Calculations on the (010) surface of NbW (space group Cmmm) (9.0 Å film) with GGA-PBEsol yield a DOS within ~0.2 eV of E_F of 0.840 states/eV per atom.
With GGA-PBE, we obtain for the (110) facet of CuAu-type MgIn (slab thickness = 18.3 Å) a DOS within ~0.2 eV of E_F of 0.422 states/eV per atom.
Calculations on the (10-10) facet of hexagonal MgYTl (space group P-62m) (slab thickness = 19.6 Å) with r²SCAN yield a DOS within ~0.2 eV of E_F of 0.441 states/eV per atom.
Calculations on the (111) facet of W (slab thickness = 6.4 Å) with revPBE yield a DOS within ~0.2 eV of E_F of 0.925 states/eV per atom.
With r²SCAN, we obtain for the (010) facet of orthorhombic PtPdGeSi (space group Pmc2_1) (slab thickness = 12.2 Å) (remark: doubtful) a DOS within ~0.2 eV of E_F of 0.363 states/eV per atom.
Calculations on the (010) surface of Ni2GeSi (space group P21/m) (5.1 Å film) with r²SCAN yield a DOS within ~0.2 eV of E_F of 0.425 states/eV per atom.
With LDA, we obtain for the (110) facet of cubic Li2AgGe (space group Fm-3m) (slab thickness = 6.6 Å) a DOS within ~0.2 eV of E_F of 0.383 states/eV per atom.
With WC, we obtain for the (101) facet of tetragonal BaCo2As2 (space group I4/mmm) (slab thickness = 7.4 Å) a DOS within ~0.2 eV of E_F of 0.574 states/eV per atom and a maximum local spin moment of 0.001 μ_B.
Calculations on monoclinic ordered W0.5Mo0.5 (space group C2/m) with r²SCAN yield a DOS within ~0.2 eV of E_F of 0.465 states/eV per atom.
With GGA-PBE, we obtain for the (111) surface of L12 AlCu3 (space group Pm-3m) (8.5 Å film) (remark: doubtful) a DOS within ~0.2 eV of E_F of 0.385 states/eV per atom.
Calculations on the (0001) surface of TaGe2 (space group P6222) (4.5 Å film) with GGA-PBE yield a DOS within ~0.2 eV of E_F of 0.543 states/eV per atom.
Calculations on hexagonal ordered TiSe0.5S0.5 (space group P-6m2) with vdW-DF-cx yield a DOS within ~0.2 eV of E_F of 0.530 states/eV per atom and an average v_F of 2.546 10⁵ m/s.